LAK on r2SCAN geometries run on low-density a-InGaZnO4 (ρ = 5.53 g/cm³), O atom (bonded to 2 In and 2 Zn; 3.78 Å from the defect) at interstitial H (charge +1; as a hydroxyl; nearest metals Ga at 2.3 Å, In at 2.8 Å, In at 2.9 Å, In at 3.2 Å and In at 3.3 Å) (remark: such values missed their lab check; a learned potential made the glass) finished: C_Q(¹⁷O) = 3.10 MHz
LAK on r2SCAN geometries run on amorphous InGaZnO_x (In/Ga/Zn molar ratio 1/1/2), O atom (bonded to 1 In, 1 Ga and 2 Zn; 2.88 Å from the defect) at an O vacancy holding one H (charge +1; as H on metal; the missing O was bonded to 1 In, 1 Ga and 2 Zn; nearest metals Zn at 2.0 Å, Zn at 2.0 Å, In at 2.2 Å, Ga at 2.5 Å and Zn at 3.4 Å) (remark: such values missed their lab check; a learned potential made the glass) finished: C_Q(¹⁷O) = -2.58 MHz
r2SCAN with semicore states run on amorphous In-Ga-Zn oxide (In:Ga:Zn = 2:3:1), O atom (bonded to 3 In at 2.08 to 2.14 Å), defect-free, quenched sample 1 (remark: such values missed their lab check; a learned potential made the glass) finished: C_Q(¹⁷O) = 3.22 MHz
LAK on r2SCAN geometries run on amorphous InGaZnO_x (In/Ga/Zn molar ratio 2/1/2), O atom (bonded to 3 In and 1 Zn; 3.65 Å from the defect) at interstitial H (charge -1; as H on metal; nearest metals Zn at 1.7 Å, In at 1.8 Å, In at 2.4 Å, In at 3.1 Å and Zn at 3.6 Å) (remark: such values missed their lab check; a learned potential made the glass; usually not the lowest form at this charge) finished: C_Q(¹⁷O) = 1.26 MHz